Calculated properties

We ran HSE06 on r2SCAN geometries on an In atom (bonded to 6 O; 3.57 Å from the defect) at interstitial H (charge -1; as H on metal; nearest metals Zn at 1.6 Å, Zn at 1.7 Å, Zn at 3.0 Å, Ga at 3.1 Å and Zn at 3.2 Å) in amorphous InGaZnO4 (remark: such values missed their lab check, which had only other elements; a learned potential made the glass; usually not the lowest form at this charge) and found that its ¹¹⁵In NMR quadrupolar coupling parameter C_Q is -171 MHz.

We ran LAK on r2SCAN geometries on an In atom (bonded to 5 O; 3.91 Å from the defect) at an O vacancy holding two H (charge 0; as two H on metals; the missing O was bonded to 4 In; nearest metals In at 2.1 Å, In at 2.2 Å, In at 2.2 Å, In at 2.3 Å and Zn at 3.5 Å) in amorphous ternary oxide containing indium and zinc in a mole ratio of 1 to 1 (remark: such values missed their lab check, which had only other elements; a learned potential made the glass) and found that its ¹¹⁵In NMR quadrupolar coupling parameter C_Q is 205 MHz.

When an In atom (with a share of the trapped electrons; neighbours O at 2.04, 2.13, 2.21 and 2.25 Å; nearest metal In at 2.81 Å; 2.24 Å from the defect) at an O vacancy (charge 0; the missing O was bonded to 4 In; nearest metals In at 2.2 Å, In at 2.2 Å, In at 2.4 Å, In at 2.4 Å and In at 3.1 Å) in amorphous indium gallium zinc oxide with an atomic ratio of In:Ga:Zn = 4:2:3 is calculated with LAK on r2SCAN geometries (remark: such values missed their lab check, which had only other elements; a learned potential made the glass), the ¹¹⁵In NMR quadrupolar coupling parameter C_Q is -161 MHz and the asymmetry η_Q of the quadrupole coupling tensor is 0.64.

When an In atom (bonded to 5 O; 2.85 Å from the defect) at interstitial H (charge +1; as a hydroxyl; nearest metals Zn at 2.4 Å, Zn at 2.5 Å, Zn at 2.6 Å, In at 2.7 Å and Zn at 2.8 Å) in amorphous In-Zn oxide (In:Zn = 1:3) is calculated with HSE06 on r2SCAN geometries (remark: such values missed their lab check, which had only other elements; a learned potential made the glass; includes a lasting rearrangement of the glass), the ¹¹⁵In NMR quadrupolar coupling parameter C_Q is -256 MHz.

When an In atom (bonded to 4 O and 1 H; to 4 O without the defect; 1.87 Å from the defect) at an O vacancy holding two H (charge +2; as one H on metal and a hydroxyl; the missing O was bonded to 2 In and 1 Ga; nearest metals Ga at 1.7 Å, In at 2.1 Å, Zn at 3.2 Å, In at 3.3 Å and Zn at 3.4 Å) in amorphous In-Ga-Zn oxide (In:Ga:Zn = 5:1:6) is calculated with HSE06 on r2SCAN geometries (remark: such values missed their lab check, which had only other elements; a learned potential made the glass), the ¹¹⁵In NMR quadrupolar coupling parameter C_Q is -230 MHz.

We ran HSE06 on r2SCAN geometries on an In atom (bonded to 4 O and 1 H; to 6 O without the defect; 1.81 Å from the defect) at an O vacancy holding one H (charge -1; as H on metal; the missing O was bonded to 1 In, 1 Ga and 1 Zn; nearest metals In at 2.0 Å, Zn at 2.1 Å, Ga at 2.6 Å, Ga at 3.2 Å and Zn at 3.5 Å) in amorphous indium gallium zinc oxide with an atomic ratio of In:Ga:Zn = 1:2:1 (remark: such values missed their lab check, which had only other elements; a learned potential made the glass; metals trap two of the electrons, and in HSE06 such forms are almost never as stable as charge +1; includes a lasting rearrangement of the glass) and found that its ¹¹⁵In NMR quadrupolar coupling parameter C_Q is 223 MHz.

We ran LAK on r2SCAN geometries on an In atom (bonded to 6 O; 3.94 Å from the defect) at interstitial H (charge -1; as H on metal; nearest metals Zn at 1.9 Å, In at 1.9 Å, In at 2.1 Å, In at 3.2 Å and In at 3.3 Å) in amorphous indium gallium zinc oxide with an atomic ratio of In:Ga:Zn = 2:2:1 (remark: such values missed their lab check, which had only other elements; a learned potential made the glass; usually not the lowest form at this charge) and found that its ¹¹⁵In NMR quadrupolar coupling parameter C_Q is -102 MHz.

When an In atom (with a share of the trapped electrons; neighbours O at 2.13, 2.18 and 2.34 Å; nearest metal Zn at 2.61 Å; 2.87 Å from the defect) at interstitial H (charge -1; as a hydroxyl; nearest metals In at 2.7 Å, In at 2.8 Å, In at 2.9 Å, Ga at 2.9 Å and Zn at 3.1 Å) in amorphous In-Ga-Zn oxide (In:Ga:Zn = 3:1:1) is calculated with HSE06 on r2SCAN geometries (remark: such values missed their lab check, which had only other elements; a learned potential made the glass; it may ionize in a larger cell; metals trap two of the electrons, and in HSE06 such forms are almost never as stable as charge +1; includes a lasting rearrangement of the glass), the ¹¹⁵In NMR quadrupolar coupling parameter C_Q is 284 MHz and the asymmetry η_Q of the quadrupole coupling tensor is 0.76.

We ran LAK on r2SCAN geometries on an In atom (bonded to 6 O at 2.09 to 2.36 Å) in amorphous indium gallium zinc oxide with an atomic ratio of In:Ga:Zn = 2:1:1 (no defects, quench #7) (remark: such values missed their lab check, which had only other elements; a learned potential made the glass) and found that its ¹¹⁵In NMR quadrupolar coupling parameter C_Q is 132 MHz.

We ran HSE06 on r2SCAN geometries on an In atom (bonded to 5 O; to 6 O without the defect; 2.42 Å from the defect) at an O vacancy (charge +2; the missing O was bonded to 3 In and 1 Zn; nearest metals In at 2.3 Å, In at 2.4 Å, In at 2.4 Å, Zn at 2.7 Å and Ga at 3.6 Å) in amorphous indium gallium zinc oxide with an atomic ratio of In:Ga:Zn = 4:1:1 (remark: such values missed their lab check, which had only other elements; a learned potential made the glass; includes a lasting rearrangement of the glass) and found that its ¹¹⁵In NMR quadrupolar coupling parameter C_Q is 279 MHz.

We ran r2SCAN on an In atom (bonded to 5 O; 3.76 Å from the defect) at an O vacancy (charge +2; the missing O was bonded to 3 In and 1 Zn; nearest metals In at 2.3 Å, In at 2.7 Å, Zn at 2.7 Å, In at 2.8 Å and In at 3.4 Å) in amorphous indium gallium zinc oxide with an atomic ratio of In:Ga:Zn = 5:1:3 (remark: such values missed their lab check, which had only other elements; a learned potential made the glass; includes a lasting rearrangement of the glass) and found that its ¹¹⁵In NMR quadrupolar coupling parameter C_Q is -237 MHz and its asymmetry η_Q of the quadrupole coupling tensor is 0.72.

When an In atom (bonded to 5 O at 2.07 to 2.26 Å) in amorphous indium gallium zinc oxide with an atomic ratio of In:Ga:Zn = 2:1:2 (no defects, quench #2) is calculated with LAK on r2SCAN geometries (remark: such values missed their lab check, which had only other elements; a learned potential made the glass), the ¹¹⁵In NMR quadrupolar coupling parameter C_Q is -222 MHz.

We ran HSE06 on r2SCAN geometries on an In atom (bonded to 5 O at 2.09 to 2.23 Å) in amorphous indium gallium zinc oxide with an atomic ratio of In:Ga:Zn = 3:1:2 (no defects, quench #1) (remark: such values missed their lab check, which had only other elements; a learned potential made the glass) and found that its ¹¹⁵In NMR quadrupolar coupling parameter C_Q is 290 MHz.

When an In atom (bonded to 5 O; to 6 O without the defect; 2.46 Å from the defect) at an O vacancy holding two H (charge 0; as two H on metals; the missing O was bonded to 1 In and 2 Ga; nearest metals Ga at 2.1 Å, Ga at 2.4 Å, In at 2.5 Å, Ga at 2.9 Å and Ga at 3.3 Å) in amorphous indium gallium zinc oxide with an atomic ratio of In:Ga:Zn = 1:4:1 is calculated with LAK on r2SCAN geometries (remark: such values missed their lab check, which had only other elements; a learned potential made the glass), the ¹¹⁵In NMR quadrupolar coupling parameter C_Q is 265 MHz.

We ran HSE06 on r2SCAN geometries on an In atom (with a share of the trapped electrons; neighbours O at 2.11, 2.14, 2.24, 2.29 and 2.31 Å; nearest metal In at 2.88 Å; 1.91 Å from the defect) at an O vacancy (charge 0; the missing O was bonded to 3 In; nearest metals In at 1.3 Å, In at 1.9 Å, In at 2.5 Å, In at 3.6 Å and In at 3.6 Å) in amorphous In-Ga-Zn oxide (In:Ga:Zn = 10:1:1) (remark: such values missed their lab check, which had only other elements; a learned potential made the glass; includes a lasting rearrangement of the glass) and found that its ¹¹⁵In NMR quadrupolar coupling parameter C_Q is -219 MHz and its asymmetry η_Q of the quadrupole coupling tensor is 0.64.

When an In atom (neighbours O at 2.13, 2.15, 2.18, 2.18 and 2.36 Å; H at 1.94 Å; nearest metal In at 3.28 Å; 1.94 Å from the defect) at an O vacancy holding one H (charge +1; as H on metal; the missing O was bonded to 4 In; nearest metals In at 2.0 Å, In at 2.1 Å, In at 2.4 Å, In at 2.4 Å and In at 3.7 Å) in amorphous In₂O₃ (a-In₂O₃) is calculated with r2SCAN (remark: such values missed their lab check, which had only other elements; a learned potential made the glass), the ¹¹⁵In NMR quadrupolar coupling parameter C_Q is -125 MHz and the asymmetry η_Q of the quadrupole coupling tensor is 0.47.